{"formula": "ZnGa₂GeAs₄", "sg": "I-4, no. 82", "xc": "r2SCAN", "Eb (hydrogenic donor) [meV]": 2.6, "donor Bohr radius [Å]": 188.5, "static relative permittivity εr screening a point charge": 14.8}